harmonic transition-state theory on optB88-vdW//rev-vdW-DF2 predicts that MoOCl4* + SiCl3* → MoOCl3* + SiCl4* on tetragonal MoSi2(112) (Si termination) (remark: the same calculation in rev-vdW-DF2 missed its lab check on barriers; the surface itself rearranges; a lower path, on which other bonds change too, may exist; a much lower path may exist; further bonds break past the saddle) has a log10 of the forward reaction rate per site in s⁻¹ at unit coverages and 200 °C of -6.4, a log10 of the forward reaction rate per site in s⁻¹ at unit coverages and 300 °C of -3.0 and a log10 of the forward reaction rate per site in s⁻¹ at unit coverages and 400 °C of -0.6.

PBE0-D3(BJ)//ωB97X-D3(BJ) gives gaseous CoClBr2 (name: dibromochlorocobalt) (remark: not checked against measurements) a VIE of 10.38 eV, an adiabatic IE with rearrangement upon ionization of 9.89 eV and an EA_ad of 4.30 eV.

G0W0@r2SCAN + r2SCAN relaxation energies predicts that C on F's site in rhombohedral YOF (R-3m) (remark: the host's gap may be too narrow; not converged with the cell's size; not checked against measurements) has a (3−/2−) charge transition level above the VBM of 5.42 eV.

HISS predicts that oxygen vacancy near the a-SiO2/a-InGaZnO4 interface (within a-SiO2, 3.2 Å beyond interface 1, first shell of 2 Si) (remark: one site in one model; includes a wider rearrangement of the stack; not converged with the cell's size; the same calculation in HSE06 missed its lab check) has a spacing of the (q/q−1) and (q+1/q) charge transition levels, U_eff = ε(q/q−1) − ε(q+1/q), at q = +1 of -4.01 eV.

hybrid DFT (HSE06) predicts that zinc-blende InAs (F-43m) has an In–As interatomic distance (4 closest As neighbours) of 2.65 Å and a k_stretch(In–As) for the 4 nearest As atoms of 5.3 eV/Å².

optB88-vdW//rev-vdW-DF2 predicts that CH3CH* → CH3C* + H* on Mo(321) (remark: not checked against measurements) has a reaction energy at infinite separation of the adsorbed species of -0.78 eV.

r2SCAN with half a core hole gives an O atom (neighbours Ga at 1.88 Å (which has 4 O), Ga at 2.00 Å (3 O), Zn at 2.08 Å (4 O), Zn at 2.30 Å (4 O); 2.47 Å from the defect) at an O vacancy (charge 0; the missing O was bonded to 2 Ga and 2 Zn; nearest metals Ga at 1.5 Å, Zn at 1.8 Å, Zn at 1.9 Å, Ga at 2.4 Å and Zn at 3.5 Å) in InGaZnO4 quenched into the amorphous state at 3 K ps⁻¹ (smeared by 1 eV, energy axis anchored to the peak position measured for ZnO) (remark: not checked against measurements; a learned potential made the glass) a σ_peak of the O K-edge absorption (single peak) of 1.39 Mb.

rev-vdW-DF2 predicts that cluster of 6 Mg atoms on Si(111) terminated by a single H on each top Si atom (lowest-energy structure found, unreacted with the surface) (remark: the same calculation in r2SCAN+rVV10 missed its lab check; a larger cell may hold a lower, longer shape) has an Eb/n relative to isolated adatoms (positive = attractive) of 0.29 eV, a formation energy per atom relative to the bulk metal of 0.94 eV, an Eb = (E_slab + n E_atom − E_cluster/slab)/n of 0.43 eV and a ΔE of fission into supported clusters of size 3 and 3 of 0.77 eV.

HSE06 on r2SCAN+rVV10 geometries predicts that multilayer MoSe2 with 6 layers ordered AbA, BcB, CaC, AbA, BcB, CaC from the bottom up (registry given bottom first, anions in caps) (remark: not checked against measurements) has a calculated VBM–CBM gap of 1.42 eV.

r2SCAN on r2SCAN+rVV10 geometries predicts that a surface O atom (bonded to Ga, and to Mo of the adsorbate; 0.1 Å below the adsorbate-free surface's top heavy atom) beside the adsorbed product of the step O-H* + MoO2Cl2 → O-MoO2Cl* + HCl on GaAs(110) with coadsorbed OH and H, one on each first-layer Ga and As atom, respectively (coverage 0.74 × 10¹⁴ cm⁻²) (remark: the surface is metastable, as it has a lower form; the product may have lower forms) has a ground-state q_Bader(O) of -1.10 e and a final-state Bader charge of O, including the core-hole charge of -0.70 e.

r2SCAN with HSE06 band edges + a polaron self-interaction correction gives a substitutional Y impurity at the Sn site in rutile tin dioxide (P42/mnm) (remark: this method missed its lab check on levels) a ZPL (e⁻ capture at q = 0) of 1.98 eV, a Franck–Condon shift for electron capture at charge 0 of 1.06 eV, an average phonon energy for electron capture in charge state 0 of 50 meV, a lower limit on the Huang–Rhys factor for electron capture by a center of charge 0 of 21.2, a classical CC-diagram barrier to nonradiative electron trapping by a defect of charge 0 of 0.20 eV and an emission FWHM at 300 K for electron capture in charge state 0 of 0.63 eV.

PBEsol at r2SCAN's lattice predicts that a substitutional C impurity at the Al site next to a substitutional Zr impurity at the Al site in corundum (alumina) (q = +2, point group C3) has an average C–O bond length over 3 bonds to the defect C of 1.302 Å.